Zr2CSi (Pmmn) / r²SCAN+SOC / DOS near EF (about ±0.2 eV) 0.233 states/eV per atom
NiPtCo6 (P4/mmm, #123) / vdW-DF-cx / DOS near EF (about ±0.2 eV) 1.133 states/eV per atom / spin polarization near the Fermi level -68.74 % / highest spin magnetic moment among all atomic sites 1.682 μ_B
MoC (P63/mmc) / r2SCAN / DOS near EF (about ±0.2 eV) 0.315 states/eV per atom / relative total energy (P3m1 phase taken as zero) -175.3 meV per atom
Zr2Si3C3Sn2 (P3m1, #156) / r2SCAN / DOS near EF (about ±0.2 eV) 0.497 states/eV per atom
SnIn2Ag2 (Cm, #8), +1% (100) biaxial strain / PBE (remark: doubtful: the k-mesh, or the interpolation on it, may be too coarse) / DOS near EF (about ±0.2 eV) 0.407 states/eV per atom
vanadium(III) nitride (Fm-3m, #225), fixed NbN cell / PBE / DOS near EF (about ±0.2 eV) 1.306 states/eV per atom / spin polarization near the Fermi level 56.75 % / highest spin magnetic moment among all atomic sites 1.089 μ_B
MoSi2-type Hf2Cu (I4/mmm), -0.8% biaxial strain in the (001) plane / r²SCAN+SOC / DOS near EF (about ±0.2 eV) 0.453 states/eV per atom / mean magnitude of the group velocity on the Fermi surface 3.889 10⁵ m/s
NaNiTe2 (C2/c) / PBEsol / DOS near EF (about ±0.2 eV) 0.741 states/eV per atom / spin polarization near the Fermi level -17.04 % / highest spin magnetic moment among all atomic sites 0.212 μ_B
Au2PbSnO4 (P-3m1) / LDA / DOS near EF (about ±0.2 eV) 0.329 states/eV per atom
NbTiSi4 (I4/mmm, #139), fixed ScNbSi4 cell / AM05 / DOS near EF (about ±0.2 eV) 0.758 states/eV per atom
WHfTe8 (P422, #89), -2.25% (001) biaxial strain / r2SCAN / DOS near EF (about ±0.2 eV) 0.271 states/eV per atom
fcc metallic silver / PBEsol / DOS near EF (about ±0.2 eV) 0.265 states/eV per atom / mean magnitude of the group velocity on the Fermi surface 14.12 10⁵ m/s
RhS2 (Pnnm) / SCAN / DOS near EF (about ±0.2 eV) 0.729 states/eV per atom
LaNi2SnSi (I4mm) / r2SCAN / DOS near EF (about ±0.2 eV) 0.719 states/eV per atom
Mn2PCl (R-3m, #166) / PBEsol (remark: not the ground state) / DOS near EF (about ±0.2 eV) 0.608 states/eV per atom / mean magnitude of the group velocity on the Fermi surface 2.714 10⁵ m/s / spin polarization near the Fermi level -18.91 % / highest spin magnetic moment among all atomic sites 2.641 μ_B
W3Ta2Ti (P2/m, #10) / r2SCAN / DOS near EF (about ±0.2 eV) 0.891 states/eV per atom